crystal  system  method  remark  effective correlation energy U (charge +1) [eV]  effective correlation energy U (charge 0) [eV]
C atom in an interstitial position near the boundary between nitrided SiO2 and 4H-SiC polar faces  5.4 Å into the 4H-SiC from interface 2, the C face, (000-1), of 4H-SiC against nitrided SiO2, bonded to 1 C + 2 Si at charge +2, bonded to 4 Si at charge -2  r²SCAN  one site in one model; the same calculation in HSE06 missed its lab check  0.69  1.29